Calculated properties

crystal, space group, case, theory, remark, result
TaNbCN, P3m1, "neutral Ta vacancy (next to 3 C and 3 N), 48-atom cell", HSE, -, density of states within about 0.4 eV of the Fermi energy 0.294 states/eV per atom
Tl5BiTe4, C2/m, "(110) surface, 8.8 Å film", HISS, -, computed direct band gap 1.584 eV
Ba2Ti3Se8, C2/m, "(110) surface, 13.2 Å film", TASK, -, electron affinity 3.33 eV
Ta2Ge, I4/mcm, "(101) surface, 4.0 Å film", GGA-PBEsol, -, surface energy γ 2.19 J/m²
Al5Sb3Te3, Pm, "I replacing Te (I_Te) (2-fold site), 1/9 substitution", r²SCAN, -, a-axis lattice constant 4.351 Å; cell length b 12.96 Å; cell parameter along the c axis 6.113 Å; average bond length at the dopant site (2 nearest neighbors) 2.692 Å; change in cell volume per atom 0.834 %
Al5Ni2Ta, I4/mmm, -, PET-OMat-S (machine-learned potential), without LO-TO splitting, highest optical phonon frequency at Γ 363 1/cm
Ti4Zr2HfSc, Amm2, -, TM, doubtful: it includes the strain energy of another functional's geometry, energy relative to the composition-weighted average of ScHfZr6 and ScHfTi6 in their Amm2 forms 13.87 meV/atom
InMn4Hf, F-43m, "neutral In-on-Hf antisite defect (In_Hf), cell size N_atoms = 24", r²SCAN, doubtful, total magnetization of the cell 55.06 μ_B
In3Np, Pm-3m, "Y replacing Np (Y_Np), 1/8 substitution", CAM-B3LYP, doubtful, computed widest DOS gap near the Fermi level EF 2.951 eV; computed energy of the lowest unoccupied state relative to the highest occupied state 2.951 eV
Zn3STe2, C222, "Cd replacing Zn (Cd_Zn) (next to 4 Te), 1/12 substitution", BEEF-vdW, doubtful: it includes the strain energy of another functional's geometry, substitution energy 0.23 eV
W2VGeSi5, Fmm2, "(100) slab, film thickness 9.0 Å", GGA-PBEsol, -, average nearest-neighbor distance 2.527 Å; z_max − z_min of the slab's atomic positions 7.076 Å; minimum distance between any two atoms 2.485 Å
ScGeBiTe4, R3m, "isolated sheet, 1-layer-thick film", EV93, -, conduction-band effective mass 0.61 mₑ
Zn4Mg2SSe5, P3m1, "neutral Zn-on-Mg antisite defect (Zn_Mg) (site 1 of 2), 48-site supercell, all Δμ = 0 relative to the elemental phases", r²SCAN, -, formation enthalpy 1.21 eV
Zn3SSeTe, Imm2, -, HSE, -, computed widest DOS gap near the Fermi level EF 2.179 eV; computed energy of the lowest unoccupied state relative to the highest occupied state 2.179 eV
Bi2Te3-type diindium tritelluride, -, "Se replacing Te (Se_Te) (6-fold site), 1/21 substitution", SevenNet-l3i5 (machine-learned potential), doubtful: it includes the strain energy of another functional's geometry, substitution energy -0.23 eV
Y3C2, R-3m, "(11-20) slab, film thickness 9.0 Å", vdW-DF3-opt2, doubtful: it includes the strain energy of another functional's geometry, surface energy γ 1.60 J/m²
BiNiAsO5, P-1, "Ag replacing Ni (Ag_Ni), 1/4 substitution", r²SCAN, doubtful, computed widest DOS gap near the Fermi level EF 1.760 eV
thortveitite-type indium germanate, -, "erbium at the indium position, on 1 of 6 sublattice sites", GGA-PBEsol, -, a-axis lattice constant 6.714 Å; cell length b 8.842 Å; cell parameter along the c axis 4.928 Å; average bond length at the dopant site (6 nearest neighbors) 2.279 Å; change in cell volume per atom 0.196 %
HgCd5S3Te2Se, Cm, -, HSE, -, computed band gap 1.17 eV
IrNa2O4, C2/m, "(001) slab, film thickness 5.2 Å", vdW-DF-cx, -, magnetic moment per atom 0.14 Bohr magnetons per atom
TiPo, P6_3/mmc, -, SOGGA, -, density of states within about 0.4 eV of the Fermi energy 0.990 states/eV per atom
Nb2MoSe6, C2/m, "sheet, 2 layers", v2-sregTM, -, work function Φ 5.37 eV
MoW2Ta, P4mm, "neutral Mo-on-W antisite defect (Mo_W) (14-fold site), 32-site supercell, all Δμ = 0 relative to the elemental phases", r2SCAN+D3(BJ)-ATM, -, formation enthalpy -0.09 eV
AuScBaS3, Cmcm, "neutral Au-on-S antisite defect (Au_S) (3-fold site), cell size N_atoms = 36", GGA-PBEsol, -, computed widest DOS gap near the Fermi level EF 1.163 eV; computed energy of the lowest unoccupied state relative to the highest occupied state 0.000 eV
Pd4Os2Ru, C2/m, -, GGA-PBEsol, -, formation energy 0.16 eV per atom
Cu2PdHf2, P4/mbm, "(100) slab, film thickness 6.8 Å", GGA-PBEsol, -, work function Φ 3.86 eV
In2AlCu3Se6, C2, -, HSE06+D3(BJ), -, average volume per atom 21.2 A^3/atom
Cr9W4, R-3m, -, r2SCAN+rVV10, -, density of states within about 0.4 eV of the Fermi energy 1.024 states/eV per atom
Si4C3Ge, Pmn2_1, "(010) slab, film thickness 11.5 Å", r2SCAN+D3(BJ), -, work function Φ 4.54 eV
ordered In0.125Ga0.875Te0.25Se0.75, P1, "Sb replacing Te (Sb_Te) (next to 1 Ga and 2 In), 1/4 substitution", PBEsol+D3(BJ), -, computed energy of the lowest unoccupied state relative to the highest occupied state 0.000 eV
SnGa6Cu3Ca3Si2, C2, -, GGA-PBEsol, -, density of states within about 0.4 eV of the Fermi energy 0.224 states/eV per atom; energy relative to the composition-weighted average of CaCuGa2Si and CaCuGa2Sn in their Imm2 forms 1.635 meV/atom
CaH2PbO2Br2, Cm, "N replacing O (N_O) (3-fold site), 1/8 substitution", HSE, -, substitution energy 5.09 eV